HSE06-D3(BJ)//r2SCAN+rVV10 with a ωB97M-V cluster correction gives the etch step (*O)SnF3 + HF(g) → *OH + SnF4(g) (HF breaking the last Sn-O back bond; once the site has reacted with 2 HF; Sn in place of the reacting Si atom; the site also has a dative bond to *OH) on (101) surface of α-cristobalite SiO₂ with a single-silanol density of 4.9 nm⁻² (in-plane cell area of 1.63 nm²) (remark: not checked against measurements) an adsorption energy of the pre-reaction complex (negative if exothermic) of -0.60 eV, a reaction energy from separated reactants to separated products of 1.16 eV, a reaction energy ΔEr (free reactants to adsorbed products, desorption excluded) of -0.02 eV and an energy required to desorb the volatile reaction product of 1.18 eV.
r2SCAN+rVV10 gives the reaction N-H* + Ta(NtBu)(NEt2)3 → N-Ta(NHtBu)(NEt2)3* (addition across a double bond) on (0001)-oriented beta-Si₃N₄ with surface concentrations of 6.0 NH₂/nm2 and 6.0 NH/nm2 (simulation cell of area 1.50 nm²) (remark: not checked against measurements) an energy of adsorption of the unreacted species (exothermic taken as negative) of -1.02 eV, a reaction energy relative to the separated reactants of 0.29 eV and a reaction energy from the separated reactants to the product, at the best site found of -0.56 eV.
ωB97M-V//r2SCAN+rVV10 predicts that the reaction Ga(CH3)3(g) + H* → Ga(CH3)2* + CH4(g) (exchange with a surface group; the two bonds swap partners) at a surface Si atom on Si(111):H (surface supercell of 1.15 nm²) (remark: not checked against measurements) has a precursor-state adsorption energy before reaction (negative = bound) of -0.40 eV, a reaction energy from separated reactants to separated products of -0.88 eV, an E(adsorbed products) − E(separated reactants), before desorption of -1.05 eV and an energy cost of desorbing the gaseous product from the surface of 0.17 eV.
rev-vdW-DF2//r2SCAN+rVV10 predicts that the reaction Ge-H* + Ta(NMe2)5 → Ge-Ta(NMe2)4* + HNMe2 (ligand exchange on a hydrogen-ended surface) on H-terminated Ge(100)-(2×1) with one H per dimer atom (surface supercell of 1.28 nm²) (remark: not checked against measurements) has a precursor-state adsorption energy before reaction (negative = bound) of -0.73 eV and a reaction energy from separated reactants to separated products of -0.61 eV.